Calculated properties

Crystal	Space group	Case	Theory	Remark	Result
freestanding ZrO2 membrane with (101) faces and 8 cation layers, derived from the polar oIII polymorph (Pca2_1)	-	polar c axis, 1 HCl adsorbed on each surface per 37 Å² cell, surfaces labeled by the as-cut polarization	one-shot HSE06 on r2SCAN+rVV10 orbitals and geometries	not checked against measurements; the film left that phase as it relaxed, and what it became depends on the search; sensitive to the arrangement of H; the k-mesh can miss a band edge	ionisation energy (polarization's negative face) 8.62 eV; electron affinity (polarization's negative face) 3.17 eV
ferroelectric Pca21-phase HfO2 with uncompensated V_O (3.12% of O sites)	-	Hf32O62 supercell of a (111) film at +2% biaxial strain, uniform switching path through Pbcm with oxygen crossing the cation planes	DFT-LDA	the same calculation in r2SCAN+rVV10 missed its lab check; real films switch at far lower fields	intrinsic coercive field from the path's steepest slope (forward) 17.7 MV/cm; intrinsic coercive field from the path's steepest slope (backward) 17.7 MV/cm
wurtzite GaN	-	Ga-site Mn adjacent to Ga-site Zn, charge 0, spin 3/2, about Cs symmetry, nucleus: Ga with 4 N at 1.93 to 1.97 Å, 3.17 Å from the atom with the most spin, mean of 2 alike	HSE06 hybrid DFT	-	quadrupole coupling eQVzz/h of ⁶⁹Ga 11.4 MHz; field-gradient asymmetry η 0.67; net spin on the atom (in its Voronoi cell) 0.011 electrons; net s spin on the atom (in its PAW sphere) 0.005 electrons; net p spin on the atom (in its PAW sphere) 0.009 electrons; net d spin on the atom (in its PAW sphere) -0.001 electrons
amorphous indium gallium zinc oxide with an atomic ratio of In:Ga:Zn = 1:1:2	-	O atom (neighbours Ga at 1.86 Å (which has 4 O), Zn at 2.00 Å (4 O), Zn at 2.04 Å (5 O), Zn at 2.09 Å (5 O)), melt-quench model no. 6, without defects, 1 eV smearing, energy calibration from the experimental ZnO peak position	r2SCAN with a full core hole	such values missed their lab check; a learned potential made the glass	onset of the O K-edge absorption (where the cross-section reaches 0.25 Mb) 532.64 eV; centroid of the O K-edge absorption (over 528 to 548 eV) 538.70 eV; peak energy of the O K-edge absorption (1st of 2 peaks) 535.3 eV; peak energy of the O K-edge absorption (2nd of 2 peaks) 536.8 eV
Ga-Zn-O in the amorphous phase (Ga:Zn at. ratio 1:1)	-	Zn atom (bonded to 4 O at 1.93 to 2.03 Å), pristine, quenched model 6	LAK on r2SCAN geometries	such values missed their lab check; a learned potential made the glass	quadrupole coupling C_Q of ⁶⁷Zn 25.7 MHz
extra hydrogen atom in an interstitial position near the (001) Si/SiO2 boundary (atomistic model 3)	-	amorphous SiO2 layer, 1.3 Å away from interface 1, bonded to 1 silicon atom(s) when the charge is +1 and 1 when it is -1	HSE06 hybrid DFT	one site in one model; its rebonding leaves an atom further out short of a bond; the H stays a proton, with its electrons on the stack's own atoms; this method missed its lab check	effective correlation energy U (charge 0) -0.32 eV
α-cristobalite SiO2(101) surface with 4.9 single silanol groups per nm²	-	band of the symmetric C-H stretch of CH3 bonded to N (4 modes per cell) at the reacting site after the step O-SiMe3* + SiH(NMe2)3 → O-SiH(NMe2)2* + SiMe3(NMe2) (earlier: SiMe3(NMe2) binds at O-H and loses NMe2 as HNMe2), 1.6 nm² per periodic cell	r2SCAN+rVV10	the product may have lower forms	mean length of the stretching bonds 1.098 Å; Cartesian force constant between the bond's two atoms (along the bond) 28.3 eV/Å²
polar orthorhombic Pca2₁ Hf0.5Zr0.5O2 with Sr on an Hf site paired with a vacant O site at the 180° domain wall on (100)	-	polar layers in register with the tetragonal pattern reversed, cation planes alternating along c, 0 charge state, complex at non-polar parent-cell coordinates (0, 0, 0) and (0.25, -0.25, 0.25), 3-fold O site, one defect per 51 Å² wall area, wall motion with O crossing the cation layer plane	r2SCAN on r2SCAN+rVV10 geometries	not checked against measurements; the wall slides freely from some places; a well on the path isn't counted	highest overall climb for the wall to pass the defect (easier direction) 1.419 eV; highest overall climb for the wall to pass the defect (harder direction) 1.419 eV
amorphous indium gallium zinc oxide with an atomic ratio of In:Ga:Zn = 2:1:3	-	O atom (bonded to 1 In, 1 Ga and 2 Zn; 2.81 Å from the defect) at an O vacancy with one H 3.7 Å away (charge +1; as H on metal; the missing O was bonded to 3 In and 2 Zn; the metals nearest to the vacant site are Zn at 2.2 Å, In at 2.2 Å, In at 2.3 Å, In at 2.5 Å and Zn at 2.5 Å)	LAK on r2SCAN geometries	such values missed their lab check; a learned potential made the glass	quadrupole coupling C_Q of ¹⁷O -2.17 MHz
a-InGaZnO4 at a low density of 4.75 g/cm³	-	Ga atom (with a share of the trapped electrons; neighbours O at 1.85, 1.97, 2.06 and 2.27 Å; nearest metal Zn at 2.74 Å; 1.43 Å from the defect) at an O vacancy (charge 0; the missing O was bonded to 2 In and 1 Ga; nearest metals Ga at 1.4 Å, In at 2.0 Å, In at 2.0 Å, Ga at 3.1 Å and Zn at 3.1 Å)	r2SCAN meta-GGA	such values missed their lab check; a learned potential made the glass	quadrupole coupling C_Q of ⁷¹Ga -19.4 MHz; field-gradient asymmetry η 0.64
In on Al's site near the interface of Al2O3 on As-terminated In0.5Ga0.5As(001)	-	5.1 Å into the amorphous Al2O3 from interface 1, the upper (001) face of In0.5Ga0.5As terminated in arsenic, at a site bonded to 5 oxygen atoms	HSE06 hybrid DFT	one site in one model; a metastable level; includes a wider rearrangement of the stack; not converged with the cell's size; this method missed its lab check	transition level above valence band of In0.5Ga0.5As (-1/-2) 0.36 eV; transition level below conduction band of In0.5Ga0.5As (-1/-2) 0.16 eV; transition level above valence band of amorphous Al2O3 (-1/-2) 4.22 eV; transition level below conduction band of amorphous Al2O3 (-1/-2) 1.22 eV
ordered Ge0.25Si0.75	P-4m2	Ge-site N, alloy with an ordered atomic arrangement	DD-RSH-CAM	this method missed its lab check	transition level below conduction band (0/-1) 0.18 eV
antipolar orthorhombic (Pbca) HfO2 with Ti on 6.25% of the cation sites	-	clamped to the polar phase's (111) plane at -2% biaxial strain, in its own lowest orientation, one quasi-random Hf30Ti2O64 cell	r2SCAN+rVV10	not checked against measurements	energy relative to the polar Pca21 film -27.1 meV per formula unit
the gas-phase dissociative ionization e⁻ + WCl5(NiPr2) → WCl4(NiPr2) + Cl⁺ + 2 e⁻	-	-	ωB97M-V//ωB97X-D3(BJ)	not checked against measurements	thermochemical threshold energy at 0 K 14.62 eV
ordered Mg0.5Zn0.5Se	P-4m2	Mg-site Pb, alloy with an ordered atomic arrangement	DD-RSH-CAM	spin-orbit coupling matters here, and is left out	transition level above valence band (+2/+1) 1.16 eV; transition level below conduction band (+2/+1) 2.59 eV; transition level above valence band (+1/0) 1.68 eV; transition level below conduction band (+1/0) 2.07 eV
amorphous SiOCN containing 11 atomic percent hydrogen (modeled as Si40O40N18C10H14)	-	reaction Si-N + H2S → Si-SH + H-N of one molecule with one Si-N bond, for the bond with the lowest-energy transition state found	PBE0-D3(BJ) on r2SCAN+rVV10 geometries	barely checked against measurements; the glass is a bond-switching model; probably about 0.2 eV too low, to judge by coupled cluster on molecules; the attacked bond doesn't fully break	activation barrier (from the molecule's lowest state beside the bond) 0.65 eV
reaction Al(Me-amd)(C2H5)2* → Al(Me-amd)(C2H5)* + C2H5* on Al-terminated Ni2Al3(10-11)	-	Me-amd: N,N'-dimethylacetamidinate	optB88-vdW//rev-vdW-DF2	this method puts whole depositions too far uphill	reaction energy (each species adsorbed separately) -0.81 eV
InP (F-43m) with Ti on 3.12% of the In sites (6.1×10²⁰ cm⁻³)	-	periodic array of neutral dopants, at the undoped r2SCAN+rVV10 lattice, site symmetry -42m, no spin-orbit coupling	TASK on r2SCAN geometries	not checked against measurements; another form is close in energy, and other methods may prefer it; other states lie between the host-like edges	calculated change in the band gap on doping (between the host-like band edges) 0.149 eV
180°-rotated stack of monolayer MgBr2 on monolayer SnSe2 with its registry midway between AbC AcB and AbC BaC	-	stacking notation starts at the bottom, capitals mark anions, common in-plane lattice imposed on the layers	optB86b-vdW	not checked against measurements	electrostatic potential step (vacuum above minus below) 127.1 mV
anatase TiO2	I41/amd	Co on Ti's site, charge +1, spin 1, about Cs symmetry, nucleus: O with 1 Co at 1.90 Å and 2 Ti at 1.92 to 1.98 Å, 1.9 Å from the atom with the most spin, mean of 2 alike	HSE06 hybrid DFT	a lower, rearranged state exists	isotropic ¹⁷O hyperfine coupling a -2.06 MHz; axial ¹⁷O hyperfine coupling b (A∥ = a + 2b) 2.40 MHz; quadrupole coupling eQVzz/h of ¹⁷O -5.42 MHz; field-gradient asymmetry η 0.22; net spin on the atom (in its Voronoi cell) -0.018 electrons; net p spin on the atom (in its PAW sphere) -0.015 electrons
HfO2 + 6.25 at.% Y (cation basis), orthorhombic Pbca, antipolar, with 1.56% of O sites empty to balance the dopant charge	-	in-plane lattice fixed to the polar phase's (001) plane at 0% biaxial strain, most stable orientation of this phase, one Hf30Y2O63 special quasirandom structure	r2SCAN+rVV10	-	mean Bader charge of Y 2.25 e; mean Bader charge of Hf 2.73 e; mean Bader charge of O -1.37 e
ordered Hf0.5Zr0.5O2	Pc	O-site S, on the O sublattice with 2 Hf and 2 Zr neighbours, average bond length 2.19 Å, total magnetization 0 μB for q = +4 and 1 μB for q = +3, in a metastable structure at q = +3	r2SCAN meta-GGA	it has rearranged away from the named sites; one charge is never the lowest (negative U); such energies were too low in their lab check	vertical emission energy if radiative (electron capture at charge +4) 0.55 eV
In-Ga-O in the amorphous phase (In:Ga at. ratio 1:2)	-	In atom (bonded to 6 O; 3.19 Å from the defect) at an O vacancy holding one H (charge +1; as H on metal; the missing O was bonded to 1 In and 2 Ga; nearest metals Ga at 1.9 Å, In at 2.3 Å, Ga at 2.5 Å, Ga at 2.8 Å and Ga at 3.5 Å)	LAK on r2SCAN geometries	such values missed their lab check, which had only other elements; a learned potential made the glass	quadrupole coupling C_Q of ¹¹⁵In -223 MHz
regular O atom (as a self-trapping site) near the interface of amorphous Al2O3 on amorphous InGa3Zn2O8	-	3.8 Å deep in the a-Al2O3 layer measured from interface 2, bonded to 2 Al	HSE06 hybrid DFT	one site in one model	net spin moment (charge state 0) 0.00 μB
diffusion of the Si self-interstitial along the (211) twin boundary in C11b WSi2	-	-	RPBE	not checked against measurements	segregation energy from the same defect in bulk WSi2 (negative if bound) -3.81 eV
gas-phase abstraction Si(CH3)3(N(CH3)2) + Cl → Si(CH2)(CH3)2(N(CH3)2) + HCl	-	-	CCSD(T)//ωB97X-D3(BJ)	-	reaction enthalpy at 298 K -6.5 kJ/mol
3C-SiC crystal (F-43m) with 1.5×10²¹ titanium atoms per cubic centimeter incorporated on 3.12% of its carbon sites	-	periodically repeated neutral impurity with 3m point symmetry, at the pure host's r2SCAN lattice constants, SOC not included	LAK on r2SCAN geometries	not checked against measurements	calculated mean energy of the second-lowest Ti d level in the gap (above the valence band edge) 2.03 eV; calculated bottom of the second-lowest Ti d level in the gap (above the valence band edge) 1.66 eV; calculated top of the second-lowest Ti d level in the gap (above the valence band edge) 2.15 eV; filling of the second-lowest Ti d level in the gap 100 %; share on Ti of the second-lowest Ti d level in the gap 44 %
bare Al(111) substrate	-	ordered monolayer of the amine C8H19N (R-NH2 → RNH2*, R = octyl), packing density 4.15 molecules/nm², 2 per supercell	rev-vdW-DF2	not checked against measurements; a thicker slab binds a little more weakly	reaction energy per molecule (from the uncoated surface and the gas, negative if favourable) -1.26 eV; reaction energy per area (from the uncoated surface and the gas, negative if favourable) -5.2 eV/nm²
H-passivated Si(100)-2×1 surface made up of H–Si–Si–H dimers	-	band of the Mo-N stretch of N bonded to two C and Mo (mixed with the skeletal bend at Mo bonded to three N and Si; symmetric N-C stretch of CH3 bonded to N; one mode per cell) at the reacting site after the step Si-H* + Mo(NtBu)2(NMe2)2 → Si-Mo(NtBu)2(NMe2)* + HNMe2, 1.2 nm² per periodic cell	DFT (PBEsol)	not checked against measurements; the product may have lower forms	infrared intensity (per cell, field normal to the surface) 0.1 km/mol
gallium-doped cubic ZnS (space group F-43m), 6.25% Zn-site substitution, 1.6×10²¹ cm⁻³	-	periodically repeated neutral dopants, lattice constants fixed at the undoped r2SCAN values, no SOC	LAK on r2SCAN geometries	not checked against measurements; one dopant per cell can't show mixed charge states	number of free carriers per dopant in the host's bands 0.00
β-Si3N4(0001) covered with NH2 (6.0 nm⁻²) and NH (6.0 nm⁻²)	-	band of the Si-N stretch of NH2 bonded to Si (3 modes per cell) at the reacting site before the step N-H* + Si(nPr)(OMe)3 → N-Si(nPr)(OMe)2* + MeOH, 1.5 nm² per periodic cell	rev-vdW-DF2	-	mean length of the stretching bonds 1.741 Å
transition state of the gas-phase protolysis Ru(dmpd)2 + HI → Ru(dmpd)I + Hdmpd	-	singlet path, step 1 of 2; Hdmpd: 2,4-dimethyl-1,3-pentadiene, dmpd: 2,4-dimethylpentadienyl	ωB97X-D3(BJ)	-	Ru-C distance (bond that the reaction breaks) 2.18 Å; Ru-C Mayer bond order (bond that the reaction breaks) 2.65; H-I distance (bond that the reaction breaks) 2.23 Å; H-I Mayer bond order (bond that the reaction breaks) 0.40; Ru-I distance (bond that the reaction forms) 3.90 Å; Ru-I Mayer bond order (bond that the reaction forms) 0.09